Q: What does r2SCAN+rVV10 give for the reaction Al* + 3 F* + 2 H2O(g) → AlF(OH)2(g) + 2 HF(g) at the added Al atom (originally bonded to 5 F) on α-AlF3(01-12) with one added AlF3 unit (1.92 nm² cell) (remark: this method missed its lab check on which materials etch)?
A: The overall reaction energy per removed atom is 4.45 eV.

Q: What does rev-vdW-DF2//r2SCAN+rVV10 give for the reaction Ni* + 3 PF3(g) → Ni(PF3)3(g) at the added Ni atom (originally bonded to 3 Ni) on Ni(111) with an adatom (1.30 nm² cell) (remark: not checked against measurements)?
A: The overall reaction energy per removed atom is -1.56 eV.